Simulation summary

(0001)-oriented 4H-SiC whose topmost Si atoms each carry one OH, etch step (*C)3Si(OH) + HBr(g) → (*C)2SiBr(OH) + *CH (HBr breaking the Si-C back bond), 0.98 nm² cell by r2SCAN+rVV10 (remark: this method missed its lab check on barriers; on the hexagonally stacked one of this polytype's two terraces) => activation energy E_a with respect to the adsorbed reactant state 3.71 eV, barrier height relative to the separated reactants 3.39 eV, reverse barrier from an intermediate 0.74 eV, overall forward barrier (maximum energy rise between any two states in reaction order) 3.71 eV
Si(001)-(2×1):H with rebonded SB steps, reaction SiCl4(g) + H* → SiCl3* + HCl(g) (exchange with a surface group; the two bonds swap partners) at a surface Si atom that is rebonded to a step, 4.73 nm² cell by r2SCAN+rVV10 (remark: not checked against measurements; a lower path may exist) => energy barrier measured from the adsorbed state 2.01 eV, transition state energy with respect to the isolated reactants 1.64 eV, activation energy of the reverse reaction starting from the adsorbed products 1.50 eV, energetic span δE, max(E_j − E_i) with state j after state i, desorption included 2.01 eV
clean (0001) surface of cobalt, reaction MoF6 → MoF5* + F*, 0.84 nm² cell by RPBE//r2SCAN+rVV10 (remark: r2SCAN+rVV10 missed its lab check on barriers) => reaction barrier from the adsorbed state 1.06 eV, TS energy relative to separated reactants 0.77 eV
hydroxylated m-ZrO2(001), OH_br density = 7.5 nm⁻² (br = bridging), reaction O-H* + MoO2Cl2 → O-MoO2Cl* + HCl (first ligand exchange), 1.07 nm² cell by rev-vdW-DF2//r2SCAN+rVV10 (remark: r2SCAN+rVV10 missed its lab check on barriers) => energy barrier measured from the adsorbed state 1.57 eV, transition state energy with respect to the isolated reactants -0.09 eV, reverse barrier from an intermediate 1.41 eV
bare Cu(110), reaction HfCl4 → HfCl3* + Cl*, 1.08 nm² cell by r2SCAN+rVV10 (remark: this method missed its lab check on barriers; the saddle may be that of another motion) => reaction barrier from the adsorbed state 0.65 eV, TS energy relative to separated reactants -1.93 eV
a-Si3N4 with an areal density of 4.3 per nm² for NH2 and 4.3 per nm² for NH, reaction N-H* + SnCl4 → N-SnCl3* + HCl, 1.16 nm² cell by rev-vdW-DF2//r2SCAN+rVV10 (remark: r2SCAN+rVV10 missed its lab check on barriers; its edge-sharing tetrahedra may be unusually reactive; one patch of a glass that a learned potential made; the saddle may be that of another motion; the slab has a lower form) => reaction barrier from the adsorbed state 0.72 eV, TS energy relative to separated reactants -0.66 eV, greatest barrier out of a local minimum on the reaction path 0.90 eV
Si0.5Ge0.5(100)-(2×1):H (one H per dimer atom), etch step (*Ge)(*GeH)(*Si)SiF + HF(g) + H2O(g) → (*Ge)(*GeH)SiF2 + *SiH + H2O(g) (HF breaking the Si-Si back bond, with H2O as the proton's relay), at the Si that starts bonded to F at 1.61, Si at 2.36, Ge at 2.40 and Ge at 2.46 Å, whose 2.36 Å bond breaks, 1.22 nm² cell by r2SCAN+rVV10 (remark: this method missed its lab check on barriers; one random arrangement of the alloy) => activation energy E_a with respect to the adsorbed reactant state 1.16 eV, barrier height relative to the separated reactants 0.23 eV, reverse barrier height measured from the adsorbed product state 1.56 eV
fluorinated wurtzite ZnO(0001), with 5.6 bridging F per nm², etch step *ZnF2 + *O + HF(g) + H2O(g) → *ZnF2-F + *O-H + H2O(g) (HF splitting its H-F bond over ZnF2 and O, with H2O as the proton's relay), 1.08 nm² cell by rev-vdW-DF2//r2SCAN+rVV10 (remark: not checked against measurements; a higher saddle may lie on the way; the barrier may be largely the molecule's release from another site; the polar slab has an unscreened field) => energy barrier from the adsorbed state 1.25 eV, TS energy relative to separated reactants -0.65 eV
amorphous Al2O3 with 7.2 OH per nm², carrying the product of O-H* + Mo(NMe2)4 → O-Mo(NMe2)3* + HNMe2, reaction Mo(NMe2)3* + H2 → MoH(NMe2)2* + HNMe2, 1.11 nm² cell by rev-vdW-DF2//r2SCAN+rVV10 (remark: not checked against measurements; a spin crossing wasn't calculated; a structure isn't fully relaxed; its electronic state is in doubt; one patch of a glass that a learned potential made; the path was followed in a higher electronic state; the precursor's own reaction is doubtful; the slab has a lower form) => reaction barrier from the adsorbed state 0.57 eV
SiO2(101) (α-cristobalite, 4.9 single SiOH/nm²), reaction BuSH → SBu* + H* (by S-H scission, opening one of the surface's Si-O bonds; BuSH = butanethiol), 1.63 nm² cell by HSE06-D3(BJ)//r2SCAN+rVV10 (remark: r2SCAN+rVV10 missed its lab check on barriers) => reaction barrier from the adsorbed state 1.89 eV, TS energy relative to separated reactants 1.12 eV
amorphous HfO2 with 6.7 OH per nm², reaction O-H* + Hf(NEtMe)4 → O-Hf(NEtMe)3* + HNEtMe (Hf(NEtMe)4 = tetrakis(ethylmethylamido)hafnium) at a full inhibitor layer of aniline (bound by aniline + OH* → C6H6N* + H2O; 4.2 per nm²), 1.19 nm² cell by r2SCAN+rVV10 (remark: not checked against measurements; a surface atom is drawn up, over an unknown barrier; an unconfirmed saddle; crowded by its periodic images; one patch of a glass that a learned potential made) => reaction barrier from the adsorbed state 2.22 eV
bare NiO(100), etch step *Ni + *OH + HBr(g) → *Ni-Br + H2O(g) (HBr turning OH into H2O; once the site has reacted with 1 HBr), 1.38 nm² cell by HSE06-D3(BJ)//r2SCAN+rVV10 (remark: not checked against measurements; a barrierless path may exist; no Hubbard U) => energy barrier from the adsorbed state 0.81 eV, TS energy relative to separated reactants 0.10 eV, E_a,rev (from the adsorbed products) 0.17 eV
bare Ir(111), reaction Et* + H* → C2H6 (ligand's removal by adsorbed hydrogen; following C2H6 → Et* + H*), 1.02 nm² cell by RPBE//r2SCAN+rVV10 (remark: not checked against measurements) => energy barrier 0.58 eV, activation energy of the reverse reaction starting from the adsorbed products 0.88 eV
bare W(110), reaction Mo(NtBu)2(NMe2)2 → Mo(NtBu)2(NMe2)* + NMe2* (Mo(NtBu)2(NMe2)2 = bis(tert-butylimido)bis(dimethylamido)molybdenum) at a full inhibitor layer of (dimethylamino)trimethylsilane (bound by SiMe3(NMe2) → SiC5H14N* + ½ H2; 2.0 per nm²), 1.48 nm² cell by optB88-vdW//r2SCAN+rVV10 (remark: not checked against measurements; an unconfirmed saddle; its electronic state is in doubt; the inhibitors move aside, over an unknown barrier) => reaction barrier from the adsorbed state 2.60 eV
hydrogen-terminated Ge(001)-2×1 surface, in-plane strain −1.5% (positive = tensile), reaction H* + H* → H2(g) (recombinative desorption; both atoms leave one Ge atom) with both atoms from the first of two neighbouring top atoms that aren't dimerised (GeH-H and GeH-H), 2.48 nm² cell by HSE06-D3(BJ)//r2SCAN+rVV10 (remark: r2SCAN+rVV10 missed its lab check on barriers) => energy barrier 1.73 eV, activation energy of the reverse reaction starting from the adsorbed products 0.73 eV
amorphous Ta2O5 with 4.7 OH per nm², carrying the product of O-H* + Ru(tmm)(CO)3 → O-Ru(CO)3(tmm·H)*, reaction Ru(CO)3(tmm·H)* + H2 → Ru(CO)2(tmm·H)(H2)* + CO, 1.27 nm² cell by HSE06-D3(BJ)//r2SCAN+rVV10 (remark: not checked against measurements; a lower path may exist; one patch of a glass that a learned potential made; the slab has a lower form) => reaction barrier from the adsorbed state 1.16 eV, TS energy relative to separated reactants 0.83 eV